AlCu2Ni6Ca3 [C2/m]
functional: DFT (r2SCAN)
lattice constant a: 8.853 Å
lattice constant b: 5.111 Å
lattice constant c: 8.433 Å

TiWCo3Al3 [P-4m2]
functional: DFT-PBEsol
lattice constant a: 3.733 Å
lattice constant c: 7.384 Å

SiO2 [I41/amd]
functional: hybrid DFT (HSE06)
lattice constant a: 7.121 Å
lattice constant c: 17.76 Å

CuIrBa2 [R3m]
functional: DFT (r2SCAN)
lattice constant a: 4.389 Å
lattice constant c: 25.45 Å

AlGaP2 [C2/m], Ge substituting for P (Ge_P) (next to 2 Al, 1 Ga and 1 P), 1 of 16 replaced
functional: DFT (r2SCAN)
lattice constant a: 13.17 Å
lattice constant b: 3.858 Å
lattice constant c: 6.678 Å
mean distance from the doped site to its 4 nearest neighbours: 2.412 Å
change in volume per atom: 0.844 %

ZnNi4Sc [F-43m]
functional: DFT (r2SCAN)
lattice constant a: 6.686 Å

cubic dizirconium carbide
functional: DFT (r2SCAN)
lattice constant a: 9.428 Å
density: 6.164 g/cm³
mean distance to the nearest neighbour: 2.295 Å
shortest distance between two atoms: 2.295 Å

MoTaN [Cm], B substituting for N (B_N), 1 of 12 replaced
functional: DFT-PBEsol
lattice constant a: 5.140 Å
lattice constant b: 2.962 Å
lattice constant c: 5.242 Å
mean distance from the doped site to its 6 nearest neighbours: 2.165 Å
change in volume per atom: 0.857 %

Co3PdNi3 [I4mm]
functional: DFT-PBEsol
lattice constant a: 2.517 Å
lattice constant c: 24.46 Å

Ga2AlN2P [P63mc], Sb substituting for P, 1 in 6
functional: DFT (r2SCAN)
lattice constant a: 3.384 Å
lattice constant c: 16.93 Å
mean distance from the doped site to its 4 nearest neighbours: 2.474 Å
change in volume per atom: 2.453 %

SnMgP2O8 [C2/m], Bi substituting for Sn (Bi_Sn), 1 of 4 replaced
functional: DFT (r2SCAN)
lattice constant a: 7.982 Å
lattice constant b: 5.293 Å
lattice constant c: 6.606 Å
mean distance from the doped site to its 6 nearest neighbours: 2.239 Å
change in volume per atom: 2.095 %

ScBr2I [C2/m]
functional: r²SCAN+D3(BJ)
lattice constant a: 6.708 Å
lattice constant b: 12.20 Å
lattice constant c: 6.763 Å